| formula | symmetry | case | method | result |
|---|---|---|---|---|
| InAl$_{5}$N$_{6}$ | Cm | Va$_{Al}^{×}$ (site 1 of 5), 36-atom supercell | DFT-r2SCAN | total magnetic moment per cell 3.001 μB |
| ordered Ge$_{0.125}$Si$_{0.875}$ | P$\bar{4}$3m | Va$_{Si}^{×}$ (next to 4 Si), 32-atom supercell | GFN1-xTB (tight binding) | theoretical HOMO-LUMO energy gap ΔE$_{HL}$ 0.000 eV |